DFT results

[r2SCAN] orthorhombic Ba3Pd2Au2Ge4 [Immm, no. 71]: DOS at the Fermi level = 0.69 per eV per atom
[r2SCAN] hexagonal CaPdTe [P6_3/mmc, no. 194]: bulk modulus = 64 GPa
[r2SCAN] BaZnP14 [Pnma]: mh* (∥ b) = 1.5 m0, m*h,∥c = 2.9 m0, hole effective mass along a = 8.1 m0
[r2SCAN] tetragonal Rh2MnAl [P4/mmm, no. 123]: mean atoms-in-molecules (AIM) basin volume for Rh = 19.4 Å³, mean atoms-in-molecules (AIM) basin volume for Mn = 10.5 Å³, mean atoms-in-molecules (AIM) basin volume for Al = 5.1 Å³
[r2SCAN+rVV10] triclinic C18H20Br2N4O6 [P-1, no. 2]: electron effective mass for density of states calculations = 5.8 m0, effective DOS Nc (T = 300 K) = 3.5e+20 cm^-3, ΔE to next CB = 0.24 eV, valence-band hole effective mass = 12 m0, valence-band density-of-states effective mass = 9.3 m0, 300 K effective density of valence-band states NV = 7.1e+20 cm^-3
[HSE06] tetragonal Eu3S2F4 [I4/mmm, no. 139]: calculated energy gap for one spin direction = 3.26 eV
[r2SCAN] Hf8Si [I4/mmm]: volume = 20.9 A^3/atom
[r2SCAN+U] CuCrF6 [R-3]: stiffness coefficient c11 = 104 GPa, stiffness coefficient c12 = 0.0 GPa, stiffness coefficient c13 = 49.3 GPa, stiffness coefficient c33 = 148 GPa, stiffness coefficient c44 = 75.1 GPa, stiffness coefficient c14 = -31.8 GPa
[r2SCAN] monoclinic TiNb2S4 [C2/m, no. 12]: nearest-neighbour bond length d(Nb–S) = 2.45 Å, nearest-neighbour bond length d(Ti–S) = 2.45 Å
[r2SCAN+rVV10] orthorhombic Ca3GaSb3 [Cmce, no. 64]: m*h,∥c = 0.35 m0, mh* (∥ b) = 0.38 m0, hole effective mass along a = 0.59 m0
[r2SCAN+U] monoclinic MnH2P2O7 [C2/c, no. 15]: mean atoms-in-molecules (AIM) basin volume for Mn = 10.3 Å³, mean atoms-in-molecules (AIM) basin volume for H = 1.3 Å³, mean atoms-in-molecules (AIM) basin volume for P = 2.9 Å³, mean atoms-in-molecules (AIM) basin volume for O = 15.9 Å³
[r2SCAN+rVV10] triclinic C9H13N3O4 [P-1, no. 2]: energy above the convex hull = 128 meV/atom, cohesive energy = 4.75 eV per atom, density ρ = 1.51 g/cm^3
[r2SCAN] Ni2AgZn3 [P4/mmm]: mean atoms-in-molecules (AIM) basin volume for Ni = 12.3 Å³, mean atoms-in-molecules (AIM) basin volume for Ag = 17.0 Å³, mean atoms-in-molecules (AIM) basin volume for Zn = 12.0 Å³
[r2SCAN+rVV10] orthorhombic SrBi2S4 [Cmcm, no. 63]: stiffness coefficient c11 = 117 GPa, stiffness coefficient c12 = 45.5 GPa, stiffness coefficient c13 = 36.3 GPa, stiffness coefficient c22 = 90.9 GPa, stiffness coefficient c23 = 51.5 GPa, stiffness coefficient c33 = 94.3 GPa
[r2SCAN+rVV10] Pa2PI2 [P-3m1]: mean atoms-in-molecules (AIM) basin volume for Pa = 22.3 Å³, mean atoms-in-molecules (AIM) basin volume for P = 23.3 Å³, mean atoms-in-molecules (AIM) basin volume for I = 41.7 Å³
[r2SCAN + spin-orbit coupling] monoclinic C14H12N2O6Zn [C2/c, no. 15]: spin splitting of the valence band = 0.00 meV, linear-in-k valence-band spin-splitting parameter = 0.00 eV Å, magnitude of the conduction-band spin splitting = 0.00 meV, coefficient α of the linear-in-k spin splitting in the conduction band = 0.00 eV Å
[r2SCAN] tetragonal Ba5Sr2Ta3O15 [I4, no. 79]: nearest-neighbour bond length d(Ta–O) = 1.86 Å, nearest-neighbour bond length d(Sr–O) = 2.43 Å, nearest-neighbour bond length d(Ba–O) = 2.68 Å
[r2SCAN] tetragonal Hf2Rh9Sn [P4/mmm, no. 123]: mean atoms-in-molecules (AIM) basin volume for Hf = 11.6 Å³, mean atoms-in-molecules (AIM) basin volume for Rh = 15.9 Å³, mean atoms-in-molecules (AIM) basin volume for Sn = 14.2 Å³
[r2SCAN] tetragonal MgPdZn2 [I4/mmm, no. 139]: Im ε_inter at ħω = 0.5 eV = 5.7, Im ε_inter at ħω = 0.75 eV = 10, Im ε_inter at ħω = 1 eV = 15, Im ε_inter at ħω = 1.25 eV = 31, Im ε_inter at ħω = 1.5 eV = 30, Im ε_inter at ħω = 2 eV = 20
[r2SCAN] monoclinic Li3Ce2NpS6 [C2/m, no. 12]: conduction-band effective mass = 0.73 m0
[r2SCAN] SrAu4In2Al [R-3m]: real part of the dielectric function at 633 nm = -11, dielectric loss factor ε″ at 633 nm wavelength = 23
[HSE06] monoclinic ordered TiTe1.5S0.5 [Pm, no. 6]: calculated band-gap energy = 0.00 eV
[r2SCAN] tetragonal Cu2Au5Zn [I4/mmm, no. 139]: copper electric field gradient (Vzz) = 1.75 ×10²¹ V/m², ηQ(Cu) = 0.16, unsigned quadrupole coupling constant (QCC) of Cu = 9.32 MHz, highest nuclear quadrupole resonance frequency of copper = 4.68 MHz, zinc electric field gradient (Vzz) = -0.75 ×10²¹ V/m², ηQ(Zn) = 0.00
[r2SCAN+rVV10] monoclinic C2H6O2N4 [P2_1/c, no. 14]: VB1–VB2 splitting = 0.00 eV
[r2SCAN] tetragonal Ru2Ga [I4/mmm, no. 139]: ruthenium electric field gradient (Vzz) = -1.19 ×10²¹ V/m², ηQ(Ru) = 0.00, unsigned quadrupole coupling constant (QCC) of Ru = 13.2 MHz, highest nuclear quadrupole resonance frequency of ruthenium = 3.97 MHz, gallium electric field gradient (Vzz) = -7.53 ×10²¹ V/m², ηQ(Ga) = 0.00
[r2SCAN] rhombohedral YAgZn17 [R3m, no. 160]: calculated band-gap energy = 0.00 eV
[r2SCAN] orthorhombic ScZrCo2Al [Imm2, no. 44]: aluminum electric field gradient (Vzz) = 3.60 ×10²¹ V/m², ηQ(Al) = 0.65, unsigned quadrupole coupling constant (QCC) of Al = 12.8 MHz, highest nuclear quadrupole resonance frequency of aluminum = 3.58 MHz
[r2SCAN] rhombohedral Ra2GdBiO6 [R-3, no. 148]: magnetization M = 0.00 μB per atom
[r2SCAN] Ga2GeO4 [Ama2]: pressure derivative of the band gap = 25.7 meV/GPa, calculated bandgap volume deformation potential αV = -1.25 eV, bulk modulus of elasticity = 48.4 GPa
[r2SCAN+rVV10] C16H16BrNO4 [Cc]: unsigned quadrupole coupling constant (QCC) of Br = 557 MHz, highest nuclear quadrupole resonance frequency of bromine = 279 MHz
[r2SCAN+rVV10 shifted to the HSE06 gap] triclinic MgGaAlTe2Se2 [P1, no. 1]: n(589 nm) at 10° from the a axis = 2.72, index of refraction at 589 nm for polarization perpendicular to the ac-plane = 2.74, RI at 589 nm (35° from the c axis) = 2.82
[r2SCAN] orthorhombic Ca2Pt2Cd [Immm, no. 71]: average interband dielectric loss factor ε″ over the 800–2500 nm band = 17